We ran PBE on orthorhombic In3P2Sb (space group C2221) and found that its heat of formation is -0.16 eV per atom. We ran LDA on monoclinic Hg7SeSTe5 (space group Cm) and found that its heat of formation is -0.15 eV per atom. When orthorhombic Cd2SeTe (space group Pmn21) is calculated with r²SCAN, the heat of formation is -0.64 eV per atom. We ran PET-MAD-S 1.6 (machine-learned potential) on ZrGa2-type TiAl2 and found that its heat of formation is -0.47 eV per atom. We ran LDA on monoclinic Si3C2Ge (space group C2) (remark: doubtful: it includes the strain energy of another functional's geometry) and found that its heat of formation is 0.21 eV per atom. We ran PET-OMAD-S (machine-learned potential) on rhombohedral GeSb2Te4 (space group R3m) (remark: doubtful: it includes the strain energy of another functional's geometry) and found that its heat of formation is -0.11 eV per atom. When GeSb2Te4 (layered tetradymite-like, R-3m) is measured, the formation enthalpy is -79.14 kJ/mol (298 K, silver-saturated, extrapolated from 455-505 K, EMF of galvanic cells). We ran vdW-DF-cx on orthorhombic MoW2Sn6 (space group C222) (remark: doubtful: it includes the strain energy of another functional's geometry) and found that its heat of formation is 0.41 eV per atom. We ran optB88-vdW on orthorhombic Ta3NbW4 (space group Pmmm) and found that its heat of formation is -0.09 eV per atom.